Calculated properties

Crystal & Case & Functional & Remark & Result \\
\hline
amorphous Al0.8Si0.2N1.07 on monolayer WSe2 & - & dielectric-dependent PBE0 & a learned potential made the glass; this method failed its lab check & theoretical E$_g$,ins 4.183 eV \\
crystalline NbTiC$_2$ deposited on a-ZrO$_2$, interfacial oxygen 2 nm⁻² & - & r2SCAN with HSE06 band edges & a learned potential made the glass; doubtful & Schottky barrier to the valence band 2.589 eV \\
Ba$_2$ZnSb$_2$(010)/GeAsSe(001) & - & r2SCAN+rVV10 with HSE06 band edges & - & band offset VBM(Ba$_2$ZnSb$_2$) − VBM(GeAsSe) 1.78 eV; band offset CBM(Ba$_2$ZnSb$_2$) − CBM(GeAsSe) 0.12 eV \\
GaN covered by a-Lu$_{0.7}$Sn$_{0.3}$O$_{1.65}$ & - & r2SCAN with hybrid band edges & a learned potential made the glass; this method failed a lab check: barrier for electrons & conduction band offset (CBO, Lu$_{0.7}$Sn$_{0.3}$O$_{1.65}$ relative to GaN) 0.25 eV \\
6H-SiC(0001) covered by TaNi$_2$Ga & - & DFT-r2SCAN & - & interface energy E$_{int}$ 1.61 J/m^2 \\
Ba$_3$V$_2$O$_8$(0001) on Sb$_2$Te$_3$(0001) & - & r2SCAN+rVV10 & - & ideal work of separation (W$_{sep}$) 0.25 J/m^2; closest atomic contact across the interface 3.50 Å; interfacial dipole energy -0.46 eV \\
Ge in place of Si at the interface of SiO2 on Si(001), rough model & 1.69×10¹⁴ per cm² & DFT-r2SCAN & an idealized interface; this method failed its lab check & segregation energy relative to bulk silicon -0.07 eV; upward shift of the SiO$_2$ band edges relative to silicon caused by the dopant -0.01 eV \\
Si(111) covered by LaNi$_3$ & - & r2SCAN with HSE06 band edges & this method failed its lab check & Schottky barrier to the conduction band 0.38 eV; Schottky barrier to the valence band 0.73 eV \\